Simulation summary

| Compound | Space group | Case | Functional | Result |
|---|---|---|---|---|
| FeSbTe | #14 | - | AMSET without the carriers' screening of phonons (r2SCAN's bands fitted to HSE06's, with spin-orbit coupling) | polar optical phonon (POP) fraction of intrinsic electron scattering at 600 K 72 %; n-type power factor anisotropy at 600 K (AMSET, best-axis peak over worst-axis value at the same doping) 3.0; n-type PF_max at 600 K (AMSET, best axis) 95.7 μW/(cm K²); electrical conductivity at an electron concentration of 10¹⁹ cm⁻³ and 600 K (AMSET) 17 S/cm; electron mobility at n = 10¹⁹ cm⁻³ and 600 K (AMSET) 10 cm² V⁻¹ s⁻¹ |
| Ba2ZnSb2 | Ibam | - | AMSET without the carriers' screening of phonons (r2SCAN's bands fitted to HSE06's, with spin-orbit coupling) | polar optical phonon (POP) fraction of intrinsic electron scattering at 600 K 96 %; n-type power factor anisotropy at 600 K (AMSET, best-axis peak over worst-axis value at the same doping) 1.4; n-type PF_max at 600 K (AMSET, best axis) 13.0 μW/(cm K²); electrical conductivity at an electron concentration of 10¹⁹ cm⁻³ and 600 K (AMSET) 15 S/cm; electron mobility at n = 10¹⁹ cm⁻³ and 600 K (AMSET) 9 cm² V⁻¹ s⁻¹ |
| AgIn₅Se₈ | #111 | - | AMSET without the carriers' screening of phonons (r2SCAN's bands fitted to HSE06's, with spin-orbit coupling) | polar optical phonon (POP) fraction of intrinsic electron scattering at 600 K 97 %; n-type power factor anisotropy at 600 K (AMSET, best-axis peak over worst-axis value at the same doping) 1.1; n-type PF_max at 600 K (AMSET, best axis) 4.0 μW/(cm K²); electrical conductivity at an electron concentration of 10¹⁹ cm⁻³ and 600 K (AMSET) 138 S/cm; electron mobility at n = 10¹⁹ cm⁻³ and 600 K (AMSET) 86 cm² V⁻¹ s⁻¹ |
| ordered Ga₀.₂₅Al₀.₇₅As | #215 | - | AMSET without the carriers' screening of phonons (r2SCAN's bands fitted to HSE06's, with spin-orbit coupling) | polar optical phonon (POP) fraction of intrinsic electron scattering at 600 K 96 %; n-type power factor anisotropy at 600 K (AMSET, best-axis peak over worst-axis value at the same doping) 1.0; n-type PF_max at 600 K (AMSET, best axis) 32.5 μW/(cm K²); electrical conductivity at an electron concentration of 10¹⁹ cm⁻³ and 600 K (AMSET) 244 S/cm; electron mobility at n = 10¹⁹ cm⁻³ and 600 K (AMSET) 152 cm² V⁻¹ s⁻¹ |
| ordered Mg₀.₇₅Zn₀.₂₅Te | #215 | - | AMSET without the carriers' screening of phonons (r2SCAN's bands fitted to HSE06's, with spin-orbit coupling) | polar optical phonon (POP) fraction of intrinsic electron scattering at 600 K 98 %; n-type power factor anisotropy at 600 K (AMSET, best-axis peak over worst-axis value at the same doping) 1.0; n-type PF_max at 600 K (AMSET, best axis) 6.4 μW/(cm K²); electrical conductivity at an electron concentration of 10¹⁹ cm⁻³ and 600 K (AMSET) 92 S/cm; electron mobility at n = 10¹⁹ cm⁻³ and 600 K (AMSET) 57 cm² V⁻¹ s⁻¹ |
| InSe₂ | #12 | - | AMSET without the carriers' screening of phonons (r2SCAN's bands fitted to HSE06's, with spin-orbit coupling) | polar optical phonon (POP) fraction of intrinsic electron scattering at 600 K 96 %; n-type power factor anisotropy at 600 K (AMSET, best-axis peak over worst-axis value at the same doping) 2.1; n-type PF_max at 600 K (AMSET, best axis) 9.3 μW/(cm K²); electrical conductivity at an electron concentration of 10¹⁹ cm⁻³ and 600 K (AMSET) 136 S/cm; electron mobility at n = 10¹⁹ cm⁻³ and 600 K (AMSET) 85 cm² V⁻¹ s⁻¹ |
| chalcopyrite LiGaTe₂ | #122 | - | AMSET without the carriers' screening of phonons (r2SCAN's bands fitted to HSE06's, with spin-orbit coupling) | polar optical phonon (POP) fraction of intrinsic electron scattering at 600 K 88 %; n-type power factor anisotropy at 600 K (AMSET, best-axis peak over worst-axis value at the same doping) 1.8; n-type PF_max at 600 K (AMSET, best axis) 16.5 μW/(cm K²); electrical conductivity at an electron concentration of 10¹⁹ cm⁻³ and 600 K (AMSET) 15 S/cm; electron mobility at n = 10¹⁹ cm⁻³ and 600 K (AMSET) 9 cm² V⁻¹ s⁻¹ |
| Hg2GeSe4 | I-4 | - | AMSET without the carriers' screening of phonons (r2SCAN's bands fitted to HSE06's, with spin-orbit coupling) | polar optical phonon (POP) fraction of intrinsic electron scattering at 600 K 97 %; n-type power factor anisotropy at 600 K (AMSET, best-axis peak over worst-axis value at the same doping) 1.2; n-type PF_max at 600 K (AMSET, best axis) 3.7 μW/(cm K²); electrical conductivity at an electron concentration of 10¹⁹ cm⁻³ and 600 K (AMSET) 176 S/cm; electron mobility at n = 10¹⁹ cm⁻³ and 600 K (AMSET) 110 cm² V⁻¹ s⁻¹ |
| Cs₃Bi₇Se₁₂ | #8 | - | AMSET without the carriers' screening of phonons (r2SCAN's bands fitted to HSE06's, with spin-orbit coupling) | polar optical phonon (POP) fraction of intrinsic electron scattering at 600 K 94 %; n-type power factor anisotropy at 600 K (AMSET, best-axis peak over worst-axis value at the same doping) 102.1; n-type PF_max at 600 K (AMSET, best axis) 5.5 μW/(cm K²); electrical conductivity at an electron concentration of 10¹⁹ cm⁻³ and 600 K (AMSET) 33 S/cm; electron mobility at n = 10¹⁹ cm⁻³ and 600 K (AMSET) 21 cm² V⁻¹ s⁻¹ |
| Cd3Se2S | Cc | - | AMSET without the carriers' screening of phonons (r2SCAN's bands fitted to HSE06's, with spin-orbit coupling) | polar optical phonon (POP) fraction of intrinsic electron scattering at 600 K 97 %; n-type power factor anisotropy at 600 K (AMSET, best-axis peak over worst-axis value at the same doping) 1.0; n-type PF_max at 600 K (AMSET, best axis) 3.6 μW/(cm K²); electrical conductivity at an electron concentration of 10¹⁹ cm⁻³ and 600 K (AMSET) 157 S/cm; electron mobility at n = 10¹⁹ cm⁻³ and 600 K (AMSET) 98 cm² V⁻¹ s⁻¹ |
| CsAg(SeO₄)₂ | #12 | - | AMSET without the carriers' screening of phonons (r2SCAN's bands fitted to HSE06's, with spin-orbit coupling) | polar optical phonon (POP) fraction of intrinsic electron scattering at 600 K 96 %; n-type power factor anisotropy at 600 K (AMSET, best-axis peak over worst-axis value at the same doping) 1000; n-type PF_max at 600 K (AMSET, best axis) 10.6 μW/(cm K²); electrical conductivity at an electron concentration of 10¹⁹ cm⁻³ and 600 K (AMSET) 1 S/cm; electron mobility at n = 10¹⁹ cm⁻³ and 600 K (AMSET) 1 cm² V⁻¹ s⁻¹ |
| Lu₃Au₃Sb₄ | #220 | - | AMSET without the carriers' screening of phonons (r2SCAN's bands fitted to HSE06's, with spin-orbit coupling) | polar optical phonon (POP) fraction of intrinsic electron scattering at 600 K 91 %; n-type power factor anisotropy at 600 K (AMSET, best-axis peak over worst-axis value at the same doping) 1.0; n-type PF_max at 600 K (AMSET, best axis) 73.7 μW/(cm K²); electrical conductivity at an electron concentration of 10¹⁹ cm⁻³ and 600 K (AMSET) 219 S/cm; electron mobility at n = 10¹⁹ cm⁻³ and 600 K (AMSET) 136 cm² V⁻¹ s⁻¹ |
| AgZn₂BO₄ | #121 | - | AMSET without the carriers' screening of phonons (r2SCAN's bands fitted to HSE06's, with spin-orbit coupling) | polar optical phonon (POP) fraction of intrinsic electron scattering at 600 K 96 %; n-type power factor anisotropy at 600 K (AMSET, best-axis peak over worst-axis value at the same doping) 1.1; n-type PF_max at 600 K (AMSET, best axis) 2.4 μW/(cm K²); electrical conductivity at an electron concentration of 10¹⁹ cm⁻³ and 600 K (AMSET) 36 S/cm; electron mobility at n = 10¹⁹ cm⁻³ and 600 K (AMSET) 23 cm² V⁻¹ s⁻¹ |
| K2ZrTe3 | P21/c | - | AMSET without the carriers' screening of phonons (r2SCAN's bands fitted to HSE06's, with spin-orbit coupling) | polar optical phonon (POP) fraction of intrinsic electron scattering at 600 K 93 %; n-type power factor anisotropy at 600 K (AMSET, best-axis peak over worst-axis value at the same doping) 164.4; n-type PF_max at 600 K (AMSET, best axis) 16.3 μW/(cm K²); electrical conductivity at an electron concentration of 10¹⁹ cm⁻³ and 600 K (AMSET) 15 S/cm; electron mobility at n = 10¹⁹ cm⁻³ and 600 K (AMSET) 10 cm² V⁻¹ s⁻¹ |
| PbBi₂Se₄ | #166 | - | AMSET without the carriers' screening of phonons (r2SCAN's bands fitted to HSE06's, with spin-orbit coupling) | polar optical phonon (POP) fraction of intrinsic electron scattering at 600 K 98 %; n-type power factor anisotropy at 600 K (AMSET, best-axis peak over worst-axis value at the same doping) 8.6; n-type PF_max at 600 K (AMSET, best axis) 4.4 μW/(cm K²); electrical conductivity at an electron concentration of 10¹⁹ cm⁻³ and 600 K (AMSET) 179 S/cm; electron mobility at n = 10¹⁹ cm⁻³ and 600 K (AMSET) 110 cm² V⁻¹ s⁻¹ |
| CdAlSbTe | #160 | temperature: 600, bands: hse06, carriers: electrons, doping: 19 | AMSET without the carriers' screening of phonons (r2SCAN's bands fitted to HSE06's, with spin-orbit coupling) | polar optical phonon (POP) fraction of intrinsic electron scattering at 600 K 91 %; polar optical phonon scattering rate of electrons in the pure crystal at 600 K 29.1 per ps; electrical conductivity at an electron concentration of 10¹⁹ cm⁻³ and 600 K (AMSET) 352 S/cm; AMSET thermopower at n = 10¹⁹ cm⁻³ and T = 600 K -164 μV K⁻¹ |
| AgZnGaS₃ | #8 | - | AMSET without the carriers' screening of phonons (r2SCAN's bands fitted to HSE06's, with spin-orbit coupling) | polar optical phonon (POP) fraction of intrinsic electron scattering at 600 K 95 %; n-type power factor anisotropy at 600 K (AMSET, best-axis peak over worst-axis value at the same doping) 1.6; n-type PF_max at 600 K (AMSET, best axis) 4.9 μW/(cm K²); electrical conductivity at an electron concentration of 10¹⁹ cm⁻³ and 600 K (AMSET) 100 S/cm; electron mobility at n = 10¹⁹ cm⁻³ and 600 K (AMSET) 63 cm² V⁻¹ s⁻¹ |